{"compound": "Zr23Sn8RuO64", "space_group": "P-42m", "method": "hybrid DFT (HSE06)", "theoretical band gap with spin-orbit coupling [eV]": 3.43}
{"compound": "Cu4Mg3WO8", "space_group": "R-3m", "method": "hybrid DFT (HSE06)", "theoretical band gap with spin-orbit coupling [eV]": 1.72, "density [g/cm³]": 5.64, "energy above competing phases [meV/atom]": 61}
{"compound": "K7NaSn8O12", "space_group": "R32", "method": "hybrid DFT (HSE06)", "theoretical band gap with spin-orbit coupling [eV]": 1.82, "density [g/cm³]": 4.04, "energy above competing phases [meV/atom]": 23}
{"compound": "K16Mg15AlTe16SCl15", "space_group": "P1", "method": "hybrid DFT (HSE06)", "theoretical band gap with spin-orbit coupling [eV]": 3.43}
{"compound": "Ra2Sr2Ta3NbO14", "space_group": "Pmm2", "method": "hybrid DFT (HSE06)", "theoretical band gap with spin-orbit coupling [eV]": 3.08, "density [g/cm³]": 7.60, "energy above competing phases [meV/atom]": -3}